Computed values

According to r²SCAN+rVV10, Ta5C3Sb (space group P-3m1) (no spin) has a formation energy of -0.6 eV/atom.

According to r²SCAN+U, Co2O5As (space group C2/c) has a formation energy of -1.3 eV/atom.

According to r2SCAN meta-GGA, Mn2Li4P3 (space group C222) has a formation energy of -0.7 eV/atom.

At the r²SCAN+U level, Mo2CrO8 (space group C2/m) shows a formation energy of -1.9 eV/atom.